DFT results

SnGe6C (#156), neutral vacancy on the tin sublattice (VSn), 32-atom cell, from the pure elements / DFT-PBEsol / formation enthalpy 3.4 eV
gallium phosphide (GaP) (#119), neutral phosphorus self-interstitial (P_i), under +1.2% of biaxial strain in the (001) plane, 32-atom cell, P-rich / DFT-PBE / formation enthalpy 3.7 eV
RuNiSi4 (P4/mmm), neutral Si-on-Ni antisite, 24-atom cell, from the pure elements / SCAN (remark: doubtful: it includes the strain energy of another functional's geometry) / formation enthalpy 1.9 eV
SnGeSi2O8 (C2/m), neutral O vacancy (next to 1 Ge, 1 Si and 1 Sn), 36-atom cell, from the pure elements / WC (remark: doubtful: it includes the strain energy of another functional's geometry) / formation enthalpy 3.6 eV
BiInAsSb (R3m), neutral Bi-on-As antisite, 28-atom cell, from the pure elements / DFT-r2SCAN / formation enthalpy -0.1 eV
silicon carbide (SiC) (#44), neutral vacancy on the silicon sublattice (VSi), under -3% of biaxial strain in the (110) plane, 32-atom cell, C-rich / WC (remark: doubtful: it includes the strain energy of another functional's geometry) / formation enthalpy 7.6 eV
TaNb3N4 (Imm2), neutral Nb vacancy (site 2 of 2), 32-atom cell, from the pure elements / DFT-r2SCAN / formation enthalpy 2.2 eV
Nb2CP (#194), neutral vacancy on the phosphorus sublattice (VP), 32-atom cell, from the pure elements / DFT-r2SCAN / formation enthalpy 2.6 eV
RbO3Cl (#160), neutral vacancy on the rubidium sublattice (VRb), 35-atom cell, from the pure elements / PBEsol+D3(BJ) (remark: doubtful: it includes the strain energy of another functional's geometry) / formation enthalpy 5.9 eV
Sn2SO3 (#166), neutral sulfur-on-tin antisite defect (SSn) (6-fold site), 24-atom cell, from the pure elements / SevenNet-0 (machine-learned potential) / formation enthalpy 3.9 eV
InGaSe2, neutral indium-on-gallium antisite defect (InGa) in a sheet, 48-atom cell, from the pure elements / DFT (LDA) (remark: doubtful: it includes the strain energy of another functional's geometry) / formation enthalpy 0.0 eV
Ni8GeSi3 (Pm), neutral Ni vacancy (site 6 of 8), 24-atom cell, from the pure elements / DFT-PBE (remark: doubtful: it includes the strain energy of another functional's geometry) / formation enthalpy 0.6 eV